transition-state theory on rev-vdW-DF2//r2SCAN+rVV10 gives the reaction WF6 → WF5* + F* (dissociative adsorption) on GaAs(110) clean surface (1.35 nm² surface cell) (remark: r2SCAN+rVV10 missed its lab check on barriers) a log10 of the rate coefficient in s⁻¹ for crossing the barrier out of the adsorbed state at 300 °C of 6.5 and a log10 of the rate coefficient in s⁻¹ for crossing the barrier out of the adsorbed state at 400 °C of 7.4.
DFT (r2SCAN) gives GaN (space group P63mc) doped with 1.2×10²¹ cm⁻³ Y (2.78% of the Ga sublattice) (periodic neutral impurities, r2SCAN lattice of the undoped host) (remark: not checked against measurements) an average linear lattice expansion if the cell were free to relax of 0.464 %, a c-axis lattice strain upon cell relaxation of 0.344 %, a strain normal to the c axis if the cell were allowed to relax of 0.523 %, a dopant lattice expansion coefficient β = (Δa/a)/N of 3.80 Å^3 and a theoretical E$_{g}$(strained) − E$_{g}$(unstrained) for the dopant-induced lattice strain alone of -0.087 eV.
DFT (r2SCAN) predicts that an In atom (bonded to 6 O at 2.12 to 2.37 Å) (the higher in coupling of 2 such) in indium zinc oxide (amorphous, 5 In per 1 Zn) (pristine, quenched model 4) (remark: such values missed their lab check, which had only other elements; a learned potential made the glass) has a C_Q(¹¹⁵In) of 82 MHz and a η$_{Q}$ of 0.89.
hybrid DFT (HSE06) gives C on Si's site next to Pt on Si's site in diamond cubic Si (Fd-3m) (in its lowest form at each charge) a defect level E(0/-1) − E$_{v}$, hydrostatic strain with ΔV/V₀ = -1.5% of 0.952 eV, a defect level E(0/-1) − E$_{v}$, hydrostatic strain with ΔV/V₀ = +1.5% of 0.947 eV, an ε(0/-1) − E$_{VBM}$ at -2% (001) biaxial strain, lowest-energy orientation of 0.762 eV, an ε(0/-1) − E$_{VBM}$ at +2% (001) biaxial strain, lowest-energy orientation of 0.679 eV, a CTL (0/-1) from the valence band edge at -1% strain, [110] uniaxial loading, most favourable orientation of 0.845 eV and a CTL (0/-1) from the valence band edge at +1% strain, [110] uniaxial loading, most favourable orientation of 0.920 eV.
DFT (r2SCAN) predicts that the β polymorph of Ga$_{2}$O$_{3}$ (C2/m) with 6.3×10²⁰ cerium atoms per cm³ in place of 1.67% of its gallium atoms (periodic neutral doping, 6 O neighbour shell, cell fixed at the r2SCAN lattice of the undoped host, local symmetry m) (remark: not checked against measurements) has an average first-shell distance around cerium of 2.293 Å, a shortest nearest-neighbour bond length at the cerium atom of 2.205 Å, a maximum nearest-neighbour distance of Ce of 2.387 Å, an off-site displacement of the cerium atom of 0.25 Å, a magnetic moment per impurity atom of 0.76 μ_B and an average first-nearest-neighbor (1NN) distance at the host site prior to substitution of 1.998 Å.
DFT (r2SCAN) gives wurtzite AlN with 4.17% Li and 8.33% Hf on the cation sublattice (unstressed, one Al$_{42}$Hf$_{4}$Li$_{2}$N$_{48}$ SQS, uniform polarity inversion across the flat-layer hexagonal state) (remark: the same calculation in r2SCAN+rVV10 missed its lab check; real films switch at far lower fields) an E$_{c}$,int from the path's maximum slope, forward direction of 23.4 MV/cm and a backward-switching intrinsic E$_{c}$, from the steepest gradient of the energy–polarization path of 23.2 MV/cm.
DFT (r2SCAN) gives an added In atom in a-TiO$_{2}$ (charge state +3, averaged over cells) (remark: not checked against measurements; a learned potential made the glass; a lower path may be missing) an activation barrier for moving 10 Å from the ground-state site of 2.82 eV.
r2SCAN+rVV10 predicts that an O vacancy with 2 La in place of 2 Hf beside it near the interface of amorphous HfO2 on monolayer MoS2 (at a depth of 1.1 Å in amorphous HfO$_{2}$ from interface 1) (remark: one site in one model; the defect moves or rebonds away from this site; a lower structure may be missing; a nearby site is lower; a lower state of another sort isn't counted; not checked against measurements) has a passivation reaction energy (negative if exothermic) exchanging atoms with double hcp La and hcp Hf (Fermi level at mid-gap of monolayer MoS2) of 2.19 eV.
r2SCAN+rVV10 predicts that wurtzite GaN with 16.7% Mg and 16.7% Ti on the cation sublattice ((0001) film, -2% biaxial strain, Ga$_{32}$Mg$_{8}$Ti$_{8}$N$_{48}$ SQS cell, homogeneous polarization switching via the h-BN-like structure) (remark: not checked against measurements) has a polarization reversal barrier of 497.4 meV per formula unit, an energy of the polarization-reversed state with respect to the starting state, for a fixed dopant arrangement of 1.4 meV per formula unit and a P$_{sp}$ (half the switching charge along c) of 136.0 μC/cm2.
DFT (r2SCAN) predicts that a Zn atom (bonded to 4 O; 2.75 Å from the defect) at interstitial H (charge +1; as a hydroxyl; nearest metals Zn at 2.4 Å, Ga at 2.6 Å, Zn at 2.6 Å, Zn at 2.7 Å and In at 2.8 Å) in amorphous In-Ga-Zn oxide (In:Ga:Zn = 5:1:6) (remark: such values missed their lab check; a learned potential made the glass) has a ⁶⁷Zn C_Q of 21.2 MHz and a η$_{Q}$ of 0.67.
harmonic transition-state theory on r2SCAN+rVV10//rev-vdW-DF2 gives the dissociation of adsorbed H$_{2}$ into 2 adsorbed H on Al/Rh-terminated RhAl(110) precovered with CH$_{3}$ at 8.9 per nm² (surface cell area 1.01 nm²) (remark: the same calculation in rev-vdW-DF2 missed its lab check on clean surfaces' barriers; getting through the layer probably has a higher barrier) a log10 of the forward rate coefficient in s⁻¹ at 200 °C of 8.0, a log10 of the forward rate coefficient in s⁻¹ at 300 °C of 8.3, a log10 of the forward rate coefficient in s⁻¹ at 400 °C of 8.5, a log10(k$_{rev}$/s⁻¹) at 300 °C, per site at unit coverages of 7.9 and a log₁₀ of the reaction probability per gas-surface collision at 300 °C, without blocking by the layer of -3.5.
RPBE//r2SCAN+rVV10 predicts that the reaction O-H* + SiCl4 → O-SiCl3* + HCl (first ligand exchange) on β-Ga$_{2}$O$_{3}$(010) with a hydroxyl coverage of 5.8 terminal plus 5.8 bridging OH per nm² (1.37 nm² supercell) (remark: r2SCAN+rVV10 missed its lab check on barriers; a higher saddle may lie on the way) has an E(TS) − E(separated reactants) of 0.86 eV and a reverse activation barrier from an intermediate of 0.68 eV.